First-principles data

1. amorphous InGaZnO4 (cooled at 270 K/ps), O atom (bonded to 3 Ga at 1.86 to 1.93 Å), defect-free, quenched sample 5: DFT (r2SCAN) (remark: such values missed their lab check; a learned potential made the glass) ¹⁷O QCC (C_Q) 6.42 MHz, quadrupole asymmetry parameter η 0.16